Computed values

| Compound | Case | Method | Remark | Activation barrier from reactants adsorbed at infinite separation [eV] |
|---|---|---|---|---|
| the reaction Al(N(CH3)2)* + H* → Al* + HN(CH3)2* on Al-terminated θ-CuAl2(001) | - | optB88-vdW//rev-vdW-DF2 | the same calculation in rev-vdW-DF2 missed its lab check; the saddle is only one stage's, and another may be higher; DFT didn't follow the whole path | 1.40 |
| reaction CHCHCCHCHO* + O* → CCHCCHCHO* + OH* on the Ru(0001) surface | - | r2SCAN+rVV10//rev-vdW-DF2 | the same calculation in rev-vdW-DF2 missed its lab check | 1.58 |
| reaction TiCpCl2* + AlH3Cl* → TiHCpCl2* + AlH2Cl* on Al-terminated γ-TiAl(110) | - | optB88-vdW//rev-vdW-DF2 | the same calculation in rev-vdW-DF2 missed its lab check; a bond is so stretched that an adsorbate may be little more than its pieces; the barrier may be far too high, as the path may not begin at the reactant's lowest pose; further bonds break past the saddle | 0.38 |
| Langmuir–Hinshelwood step AlH(CH₃)₂* + Ti(N(CH₃)₂)2Cl₂* → AlH(CH₃)₂Cl* + Ti(N(CH₃)₂)2Cl* on the Al-terminated Al₃Ti(110) facet | - | optB88-vdW//rev-vdW-DF2 | the same calculation in rev-vdW-DF2 missed its lab check; the program warned about an electronic state | 0.56 |
| reaction of adsorbed MoO₂Cl₂ with adsorbed H to form adsorbed MoO₂Cl and adsorbed HCl on the Si-terminated (112) surface of MoSi₂ in the tetragonal structure | - | rev-vdW-DF2 | this method missed its lab check; a lower path, on which other bonds change too, may exist; only an estimate, as no saddle converged | 2.20 |
| reaction of adsorbed BH₃ with adsorbed F to give adsorbed BH₂ and adsorbed HF on Mo(110) pre-covered with 10.7 F atoms per nm² | surface cell area 1.12 nm² | rev-vdW-DF2 | this method missed its lab check on clean surfaces' barriers; the layer rearranges into a higher form than its reference, and a lower one may exist; the layer has a lower arrangement that the search missed | 1.72 |
| reaction WCl₅* + B* → WCl₄* + BCl* on the W(110) surface | - | r2SCAN+rVV10//rev-vdW-DF2 | the same calculation in rev-vdW-DF2 missed its lab check; the barrier may be far too high, as the path may not begin at the reactant's lowest pose; only an estimate, as no saddle converged | 0.50 |
| reaction Ti(CH3CH(CH3)O)2(NH2)* + H* → Ti(CH3CH(CH3)O)(NH2)* + CH3CH(CH3)OH* on N/Ti-terminated TiN(100) | - | rev-vdW-DF2 | this method missed its lab check; the saddle is only one stage's, and another may be higher; DFT didn't follow the whole path | 1.48 |
| the reaction Cu(acac)* + O* → Cu* + CH3C(O)2CHC(CH3)O* on Cu(111) | acac: acetylacetonate | optB88-vdW//rev-vdW-DF2 | the same calculation in rev-vdW-DF2 missed its lab check; the saddle is only one stage's, and another may be higher; DFT didn't follow the whole path | 1.18 |
| the reaction CH3C* + O* → CH2C* + OH* on Ir(211) | - | RPBE//rev-vdW-DF2 | - | 1.64 |
| reaction CH₂CHC(O)CHCHCHC* + O* → CH₂CHC(O)CHCCHC* + OH* on the Rh(111) surface | - | RPBE//rev-vdW-DF2 | - | 1.63 |
| adsorbed Si₃H₈ + adsorbed Br → adsorbed SiH₃SiH₂SiH₂ + adsorbed HBr on Si-terminated TaSi₂(10-12) | - | optB88-vdW//rev-vdW-DF2 | the same calculation in rev-vdW-DF2 missed its lab check | 1.51 |
| adsorbed Ru(CH₃)F₄ + adsorbed H → adsorbed RuF₄ + adsorbed CH₄ on Al-terminated RuAl(100) | - | rev-vdW-DF2 | this method missed its lab check; the saddle is only one stage's, and another may be higher; a much lower path may exist; DFT didn't follow the whole path | 1.37 |
| reaction Co(tmeda)Cl2* + Si* → Co(tmeda)Cl* + SiCl* on Co/Si-terminated CoSi(100) precovered with 14.1 Si per nm² | 1.56 nm² cell, tmeda: tetramethylethylenediamine | rev-vdW-DF2 | this method missed its lab check on clean surfaces' barriers; the surface itself rearranges; an adsorbed state may be short-lived | 0.63 |
| the reaction MoCl4* + SiH3* → MoCl3* + SiH3Cl* on Si-terminated Mo3Si(110) | - | RPBE//rev-vdW-DF2 | - | 0.62 |
| surface reaction AlH(CH₃)₂Cl* + TaCl₄* ⟶ Al(CH₃)₂Cl* + TaHCl₄* on the Al-terminated Al₃Ta(110) slab | - | rev-vdW-DF2 | this method missed its lab check; the program warned about an electronic state; the barrier may be too low, as DFT didn't follow the whole path; a much lower path may exist | 1.50 |
| reaction between adsorbed CH and one oxygen adatom giving adsorbed OH and a carbon adatom on the (0001) face of cobalt | - | optB88-vdW//rev-vdW-DF2 | the same calculation in rev-vdW-DF2 missed its lab check | 1.70 |
| H₂* + O* → OH* + H* step on the Si-terminated (112) facet of tetragonal WSi₂ | - | rev-vdW-DF2 | this method missed its lab check; the surface itself rearranges | 0.72 |
| the reaction Mo(N(CH3)2)3(NH)* + H* → Mo(N(CH3)2)2(NH)* + HN(CH3)2* on Mo/N-terminated β-Mo2N(001) | - | optB88-vdW//rev-vdW-DF2 | the same calculation in rev-vdW-DF2 missed its lab check; the saddle is only one stage's, and another may be higher; DFT didn't follow the whole path | 1.32 |
| H transfer from adsorbed NH₃ to adsorbed acac, giving Hacac* + NH₂*, on Pt(111) | Hacac: acetylacetone (enol), acac: acetylacetonate | r2SCAN+rVV10//rev-vdW-DF2 | the same calculation in rev-vdW-DF2 missed its lab check; the barrier may be too low, as DFT didn't follow the whole path | 1.07 |
| reaction Si₂H₆* + F* → SiH₃SiH₂* + HF* on Ru/Si-terminated CsCl-type RuSi(110) | - | r2SCAN+rVV10//rev-vdW-DF2 | the same calculation in rev-vdW-DF2 missed its lab check; an adsorbate has partly split | 1.50 |
| chlorine-transfer step Cp2ScCl* + AlH₂* → Cp2Sc* + AlH₂Cl* on Al₃Sc(111) with Al/Sc termination | - | RPBE//rev-vdW-DF2 | - | 0.80 |